Simulation summary

## orthorhombic Zr2AmCeO7 in Imma, #74
r2SCAN+U shifted to the HSE06 gap results
calculated absorption onset relative to the band gap: 0.03 eV
direct-transition absorption onset at α = 10 × 10⁴ cm⁻¹: 2.61 eV
α_direct at λ = 589 nm: 0.00 per μm
ideal PCE at 0.5 μm absorber thickness (direct transitions only): 7.9 %

## monoclinic InLaGeSe4 in P21, #4
r2SCAN+rVV10 shifted to the HSE06 gap results
calculated absorption onset relative to the band gap: 0.38 eV
direct-transition absorption onset at α = 10 × 10⁴ cm⁻¹: 2.38 eV
α_direct at λ = 589 nm: 2.0 per μm
ideal PCE at 0.5 μm absorber thickness (direct transitions only): 20.1 %